## intermetallic Ba$_8$CuGa$_2$(001) surface (space group #12), 15.0-Å-thick slab
vdW-DF3-opt2 results
electron work function: 2.48 eV

## intermetallic RhGa$_4$(110) surface (space group #114), 10.5-Å-thick slab
BLYP results
electron work function: 3.92 eV

## scandium aluminum indium telluride (Sc$_2$Al$_3$InTe$_8$) (space group #12)
DFT (PBEsol) results
density of states N(E) averaged over approximately E$_F$ ± 0.4 eV: 0.374 states/eV per atom
alloy formation enthalpy from the Imma parent compounds ScIn$_2$Te$_4$ and ScAl$_2$Te$_4$: 6.353 meV atom⁻¹

## strontium silver aluminum silicide (SrAgAl$_2$Si) (space group #44), (100) slab, 8.4-Å-thick slab
PET-OMat-S (machine-learned potential) results
E$_{surf}$: 0.85 J m⁻²

## W$_3$SnS$_7$Se (space group #156)
HSE06 hybrid DFT results
density of states N(E) averaged over approximately E$_F$ ± 0.4 eV: 0.023 states/eV per atom

## PtS2 (space group R-3m), sheet, 1 layer
r2SCAN+D3(BJ) results
theoretical direct gap E$_g$,dir: 2.182 eV

## strontium titanium tin oxide (Sr$_3$Ti$_2$SnO$_9$) (space group #164), neutral V$_{\mathrm{Sr}}$ center (site 1 of 2), 30-atom host supercell
r2SCAN meta-GGA results
largest on-site spin moment: 0.720 Bohr magnetons

## intermetallic Ca$_4$YIn$_5$ (space group #123)
HISS results
theoretical band gap E$_g$: 0.00 eV

## intermetallic Mg$_5$Au$_6$Ga (space group #12), neutral Mg$_{\mathrm{Au}}$ center (next to 6 Au, 1 Ga and 7 Mg), 24-atom cell, chemical potentials of the pure elements
HSE06 hybrid DFT results
remark: doubtful: it includes the strain energy of another functional's geometry
defect formation enthalpy ΔH$_f$: 0.73 eV

## GaAl$_3$PAs$_3$ (space group #156), neutral V$_{\mathrm{As}}$ center (next to 3 Al and 1 Ga), 32-atom host supercell
r2SCAN meta-GGA results
average outward relaxation of the first-neighbor shell around the defect: -0.144 Å
greatest distance moved by any host atom: 0.453 Å

## strontium calcium platinum silicide (Sr$_2$CaPt$_7$Si$_2$) (space group #12)
r2SCAN meta-GGA results
density of states N(E) averaged over approximately E$_F$ ± 0.4 eV: 0.332 states/eV per atom

## Hf2Co3NiSi4 (space group P-4m2), Mo substituting for Hf, 1 in 8
DFT (PBEsol) results
substitution energy: 2.30 eV

## BiAt (space group C2/m), Se substituting for Bi (3-fold site), 1 in 12
HSE06+D3(BJ) results
remark: doubtful: it includes the strain energy of another functional's geometry
substitution energy: 0.18 eV

## Rb$_2$TeCl$_2$Br$_4$(101) surface (space group #87), 18.3-Å-thick slab
DFT-LDA results
electron affinity: 4.17 eV

## Pd10Pb2BiSb (space group I4/mmm)
MACE-MPA-0 (machine-learned potential) results
shear modulus (VRH average): 30.17 GPa
E$_{VRH}$: 83.02 GPa
maximum zone-centre phonon frequency ω$_{max}$ of the modelled cell: 190.7 cm-1
alloy formation enthalpy from the P4/mmm parent compounds Pd$_5$PbSb and Pd$_5$PbBi: 6.474 meV atom⁻¹
ν (Hill average): 0.376
v$_L$ (polycrystal): 3.639 km s⁻¹

## scandium silver aluminum germanide (Sc$_3$AgAl$_3$Ge$_2$) (space group #189)
DFT (PBEsol) results
remark: without LO-TO splitting
highest phonon wavenumber at q = 0 (without LO–TO splitting): 334 cm-1

## CdZn$_4$SSe$_4$ (space group #119), neutral H$_{\mathrm{i}}$ center, 30-atom cell, chemical potentials of the pure elements
r2SCAN meta-GGA results
defect formation enthalpy ΔH$_f$: 2.43 eV

## GaAlB$_2$P$_4$ (space group #6), neutral V$_{\mathrm{P}}$ center (site 2 of 4), 64-atom cell, chemical potentials of the pure elements
SevenNet-0 (machine-learned potential) results
defect formation enthalpy ΔH$_f$: 2.86 eV

## magnesium copper selenide (MgCu$_2$Se$_2$) (space group #166), (11-20) slab, 7.8-Å-thick slab
PBEsol+D3 results
ionization potential: 4.83 eV

## intermetallic ScInAl(11-20) surface (space group #187), 11.6-Å-thick slab
DFT-LDA results
remark: doubtful: it includes the strain energy of another functional's geometry
E$_{surf}$: 1.15 J m⁻²

## intermetallic Ti$_4$Rh$_5$Cu (space group #123), neutral V$_{\mathrm{Rh}}$ center (site 1 of 3), 40-atom cell, chemical potentials of the pure elements
DFT (PBEsol) results
defect formation enthalpy ΔH$_f$: 2.14 eV

## La6RuIr2Rh (space group R3), neutral Ru-on-Ir antisite (next to 6 La and 1 Ru), 30-atom cell, from the pure elements
MACE-MPA-0 (machine-learned potential) results
defect formation enthalpy ΔH$_f$: 1.18 eV

## VP4 (space group C2/c)
DFT-LDA results
remark: doubtful: it includes the strain energy of another functional's geometry
formation energy from the elements: -0.44 eV atom⁻¹

## intermetallic La$_2$Ni$_2$Zn(100) surface (space group #71), 4.3-Å-thick slab
HSE06 hybrid DFT results
electron work function: 2.77 eV